{"compound": "SiO2", "space_group": "P3121", "system": "α-quartz structure, in compression along [0001], other stresses relaxed", "method": "r2SCAN meta-GGA", "remark": "past the first instability in r2SCAN", "bond distance r_Si–O (bond stretched most by the load, compressive strain 14%) [Å]": 1.607, "bond distance r_Si–O (bond stretched most by the load, compressive strain 16%) [Å]": 1.607, "bond distance r_Si–O (bond stretched most by the load, compressive strain 18%) [Å]": 1.607, "bond distance r_Si–O (bond stretched most by the load, compressive strain 19%) [Å]": 1.607, "bond distance r_Si–O (bond stretched most by the load, compressive strain 20%) [Å]": 1.608, "bond distance r_Si–O (bond stretched most by the load, compressive strain 22%) [Å]": 1.609}
{"compound": "monoclinic HfO2", "system": "W substitutional on Hf, M_tot = 2 μ_B at q = -2, M_tot = 1 μ_B at q = -3, metastable state at q = -2", "method": "DD-r²SCAN", "remark": "one charge is never the lowest (negative U); the same atoms are lower as another defect; the carrier changes its orbital on the way; one vibration describes it poorly; such barriers missed their lab check, and real ones can be far lower", "classical electron capture barrier at charge -2 from the configuration coordinate diagram [eV]": 0.55}
{"compound": "underdense amorphous InGaZnO4 of density 5.53 g/cm³", "system": "O atom (bonded to 2 In and 1 Ga; 2.87 Å from the defect) at an O vacancy holding one H (charge -1; as H on metal; the missing O was bonded to 1 In and 2 Ga; nearest metals Ga at 1.6 Å, In at 2.1 Å, Ga at 2.5 Å, Zn at 3.4 Å and In at 3.5 Å)", "method": "r2SCAN meta-GGA", "remark": "such values missed their lab check; a learned potential made the glass; metals trap two of the electrons, and in HSE06 such forms are almost never as stable as charge +1; includes a lasting rearrangement of the glass", "¹⁷O QCC (C_Q) [MHz]": 4.92, "electric-field-gradient (EFG) asymmetry η": 0.34}
{"compound": "α-Al2O3", "space_group": "R-3c, rhombohedral", "system": "La substitutional on Al", "method": "HSE06 hybrid DFT", "remark": "a charge may not be stable", "spectral width of the emission at T = 300 K (e⁻ capture, initial q = +1) [eV]": 0.90}
{"compound": "CH3C(O)NCH on the (10-15) surface of ruthenium", "method": "rev-vdW-DF2", "remark": "this method missed its lab check", "formation energy with CH4(g), NH3(g), H2O(g) and H2(g) as reference species [eV]": 2.35}
{"compound": "otherwise clean Si(001)-2×1 with an in-plane strain of +3.0%", "system": "reaction SiH2* → SiH* + H* (decomposition of an adsorbed fragment; the group's H moves to a surface Si atom that is two bonds from its site) bridging the two atoms of one dimer (Si and Si), 2.51 nm² slab cell", "method": "rev-vdW-DF2//r²SCAN+rVV10", "remark": "not checked against measurements; a bare dimer is flat rather than buckled in some state; on this stretched face a flat dimer may be lower; the path was followed in a higher electronic state", "ΔrE [eV]": 0.23}
{"compound": "Ir_5 cluster adsorbed on Mo(110)", "system": "lowest-energy flat-lying configuration", "method": "r²SCAN+rVV10", "closest Ir···Ir contact within the cluster [Å]": 2.74, "minimum distance to surface Mo atoms [Å]": 2.43, "Q_Bader of the cluster [e]": -3.74, "sum of the Hirshfeld spin moments of the cluster atoms [μ_B]": 0.0, "metal–support adhesion energy of the whole cluster, with the free cluster held in its adsorbed shape (positive if bound) [eV]": 28.60}